G₀W₀@HSE06 run on CoRh(BO3)2 (R-3), start: HSE06 finished: smallest direct quasiparticle gap from G0W0 on top of HSE06 = 3.57 eV, minimum direct gap minus fundamental gap (G0W0 on HSE06) = 0.03 eV